DFT results

## second transition state in the aqueous cleavage of the Si-N bond of SiH(OH)2-NHSiH3 (a cluster model of silicon nitride) by HF with H3O⁺, 3 further explicit waters, etchant at 1 mol/L, its parts already together, associative path; at this point: Si-N breaks
B3LYP-D4/C-PCM results
r(Si–N_leaving): 3.137 Å
magnitude of the imaginary wavenumber: 68 1/cm

## first intermediate in the aqueous cleavage of the Si-N bond of Si(OH)3-N(SiH3)2 (a cluster model of silicon nitride) by water (helped by ethylenediamine), 3 further explicit waters, etchant at 1 mol/L, associative path; at this point: adduct
B3LYP-D4/C-PCM results
r(Si–N_leaving): 1.775 Å